* orthorhombic silver sulphate, V_Ag center: r²SCAN with HSE06 band edges (remark: further charges may be stable) number of unpaired electrons in the 0 charge state 1, number of unpaired electrons in the -1 charge state 0.00
* Ba3W2O9 in R-3c, #167, V_O center, site 18e at 0.85 0 0.25: r²SCAN with HSE06 band edges (remark: further charges may be stable) number of unpaired electrons in the +2 charge state 0.00, number of unpaired electrons in the +1 charge state 1, number of unpaired electrons in the 0 charge state 0.00